First-principles data

formula  system  functional  remark  (2+/0) defect level below the bottom of the conduction band [eV]  (2+/0) defect level above the top of the valence band [eV]
peroxide defect formed by hole self-trapping (charge state +2) in a-InGaZnO4 (cooling rate 3 K/ps)  on atoms up to a few Å from a valence-band-edge O atom initially bound to Zn at 1.86 Å and to In at 2.03 and 2.10 Å  DD-PBE0  a learned potential made the glass; not checked against measurements, and a related check on crystals missed; one site in one model  1.82  1.68